{"formula": "ZrRhSn", "sg": "F-43m", "xc": "DFT (r2SCAN)", "mean atomic volume [Å³ per atom]": 21.2}